Task: estimate the HISS result for C on Si's site next to a vacancy of N in beta-Si3N4 [P63/m] (on the N site with 3 Si neighbours at a mean 1.74 Å, net spin 1 μB at charge -2 and 0 μB at charge -3, in a metastable form at charge -2) (remark: it has rearranged away from the named sites; the same atoms are lower as another defect; this method missed its lab check).
Answer: trap level E$_{t}$ − E$_{v}$ (-2/-3) 4.35 eV and trap depth E$_{c}$ − E$_{t}$ (-2/-3) 2.27 eV